Crystal; Space group; Case; Theory; Surface energy per unit area [J/m²]
Ca5Se4S; Immm; (001) surface, ending in half a plane of CaS over CaSe; r²SCAN+rVV10; 0.91
C8H16CoO12(001) surface; P-1, no. 2; outermost layer H, subsurface H and O; r²SCAN+U+rVV10; 0.26